Computed values

- Ge1 Ni1 Y1 [P6_3/mmc, hexagonal]: PET-OMat-S (machine-learned potential) elastic constant C44 56.51 GPa, Poisson's ratio (Hill average) 0.301, longitudinal speed of sound in a polycrystal 4.810 km/s, transverse speed of sound in a polycrystal 2.567 km/s, elastic Debye temperature 324.0 K